HCO(ad) on a Ru(10$\bar{1}$5) slab preloaded with 1.8 C5H4Et groups per nm², supercell area of 1.69 nm²
functional: rev-vdW-DF2
net adsorbate charge (Bader partitioning of the electron density): -0.59 e
adsorbate-induced work function change: 0.10 eV
wavenumber of the stiffest harmonic adsorbate mode: 2699 1/cm